First-principles data

| crystal | symmetry | system | method | remark | result | observed |
|---|---|---|---|---|---|---|
| IrTiSi$_{2}$ | Pmc2$_{1}$ | (010) facet, 13.9 Å film | vdW-DF-cx | doubtful: it includes the strain energy of another functional's geometry | surface energy 2.07 J/m² | - |
| TiZrBa$_{2}$O$_{6}$ | Amm2 | Ta-for-Ti substitution, 1 in 4 | DFT-LDA | doubtful: it includes the strain energy of another functional's geometry | substitution energy 0.77 eV | - |
| copper (Cu) | - | (0001) film, about 15 Å thick | GGA-PBE | - | work function 4.75 eV | - |
| SrZrGaSb | Amm2 | (010) surface, 8.4 Å film | GGA-PBE | - | work function 3.55 eV | - |
| InScN$_{2}$ | Pmmn | (010) facet, 4.6 Å film | GGA-PBEsol | - | mean distance to the nearest neighbour 2.202 Å; distance between the film's outermost nuclei 2.412 Å; shortest distance between two atoms 2.130 Å | - |
| Li4ZrPbO6 | C2 | - | MACE-MPA-0 (machine-learned potential) | - | bulk modulus 86 GPa | - |
| CaH$_{2}$O$_{2}$ | P-3m1 | sheet, 1 layer | DFT-LDA | - | electron affinity 0.55 eV | - |
| aluminium arsenide (AlAs) | - | neutral antisite As on the Al sublattice, 32-atom cell, As-rich | revPBE+D3(BJ) | doubtful: it includes the strain energy of another functional's geometry | formation energy 1.44 eV | - |
| 3C-carborundum | - | P-for-Si substitution, 1 in 16 | PBE+D2 | doubtful | substitution energy 1.62 eV | - |
| Ni$_{2}$WTi | P4/mmm | (110) facet, 7.5 Å film | GGA-PBE | - | work function 3.56 eV | - |
| MnAl2Te4 | I-42m | Ge substituting for Al, 1 in 8 | GGA-PBEsol | doubtful | net spin moment of the cell 0.009 μB; largest spin moment on one atom 4.109 μB | - |
| Zn$_{4}$Mg$_{2}$S$_{3}$Te$_{3}$ | P3m1 | neutral Mg vacancy (site 2 of 2), 36-atom cell, from the pure elements | DFT-LDA | doubtful: it includes the strain energy of another functional's geometry | formation energy 4.53 eV | - |
| AlGaInP$_{3}$ | Cm | (010) facet, 4.0 Å film | GGA-PBE | - | mean distance to the nearest neighbour 2.346 Å; distance between the film's outermost nuclei 2.453 Å; shortest distance between two atoms 2.306 Å | - |
| GaAl2As3 | I-4m2 | (100) surface, 4.0 Å film | DFT-LDA | - | ionization potential 5.57 eV | - |
| TaMoS3Se | P3m1 | neutral S vacancy (site 2 of 3), 24-atom cell | vdW-DF | - | density of states within about 0.4 eV of the Fermi level 0.432 states/eV per atom | - |
| Al$_{2}$LiNaS$_{4}$ | P3m1 | (11-20) facet, 7.7 Å film | PET-MAD-S 1.6 (machine-learned potential) | - | surface energy 0.14 J/m² | - |
| ZnNa$_{6}$Ge$_{2}$ | C2/m | - | vdW-DF | - | density of states within about 0.2 eV of the Fermi level 0.068 states/eV per atom | - |
| Ga$_{2}$SeS | P-3m1 | sheet, 2 layers | PBE+D3(BJ) | - | theoretical band gap 1.80 eV | - |
| Sn$_{5}$CdO$_{6}$ | Pmm2 | N-for-O substitution (site 1 of 4), 1 in 12 | r2SCAN+D3(BJ) | - | substitution energy 3.43 eV | - |
| ZnSiSb2 | P3m1 | (11-20) surface, 4.3 Å film | PET-OMat-S (machine-learned potential) | - | surface energy 0.33 J/m² | - |
| ditantalum pentoxide (Ta$_{2}$O$_{5}$) | Cmmm | P-for-O substitution (site 3 of 3), 5% P | GGA-PBE | - | net spin moment of the cell 1 μB; largest spin moment on one atom 0.408 μB | - |
| Bi4Sb2Te9 | P-1 | Sc substituting for Sb, 1 in 4 | r2SCAN+rVV10 | - | lattice constant a 4.349 Å; lattice constant b 10.76 Å; lattice constant c 11.50 Å; mean distance from the doped site to its 6 nearest neighbours 2.970 Å; change in volume per atom -0.506 % | - |
| Al$_{3}$AgLa | I4mm | (100) facet, 8.7 Å film | GGA-PBE | - | theoretical band gap 0.00 eV | - |
| NbMoS4 | Cm | - | GGA-PBE | - | density of states within about 0.2 eV of the Fermi level 0.491 states/eV per atom | - |
| BiAs | R3m | (11-20) surface, 16.7 Å film | GGA-PBEsol | - | electron affinity 4.47 eV | - |
| CrSr$_{3}$N$_{3}$ | P6$_{3}$/m | (0001) facet, 5.3 Å film | GGA-PBE | doubtful | surface energy 0.59 J/m² | - |
| Ta | Im-3m | - | r²SCAN | - | density of states within about 0.4 eV of the Fermi level 1.242 states/eV per atom | - |
| Cu$_{3}$Sr$_{2}$O$_{4}$Br$_{2}$ | I4/mmm | N-for-O substitution, 12.5% N | GGA-PBEsol | - | spin polarisation near the Fermi level -6.71 % | - |
| TiHfMg$_{4}$O$_{8}$ | C2/m | neutral antisite Ti on the Mg sublattice (4-fold site), 28-atom cell | r2SCAN+D3(BJ)-ATM | - | net spin moment of the cell 0.067 μB; largest spin moment on one atom 0.586 μB | - |
| Ge$_{3}$SiO$_{8}$ | P2/m | F-for-O substitution (site 2 of 4), 6.25% F | r²SCAN | - | lattice constant a 4.415 Å; lattice constant b 2.861 Å; lattice constant c 8.836 Å; mean distance from the doped site to its 3 nearest neighbours 2.026 Å; change in volume per atom 3.903 % | - |
| AlInN$_{2}$ | R3m | - | PBEsol+D3 | - | theoretical band gap 0.93 eV | Al0.5In0.5N (alloy, wurtzite, P63mc): optical gap = 2.56 eV (film, sputtered on sapphire, degenerate n-type 10^20-10^21 cm-3, Burstein-Moss shifted) |
| Fe$_{3}$SSe$_{2}$ | P3m1 | - | PBE+D3(BJ) | - | volume 17.1 Å³ per atom | - |